Computed values

Lu2Pd2Pb (P4/mbm) was studied in DFT-r2SCAN, where its Pb 6s orbital occupancy per atom equals 1.5, its Pb 6s-band center vs. E_F (occupied states) equals -8.95 eV, its Pb 6p orbital occupancy per atom equals 2.8 and its Pb 6p-band center vs. E_F (occupied states) equals -2.73 eV.
Pt3Sn2Sr (#191) was studied in DFT-r2SCAN, where its L* (CIELAB colour) equals 77, its redness (a*) equals 6, its yellowness (b*) equals 8 and its CIE 1976 a,b chroma equals 10.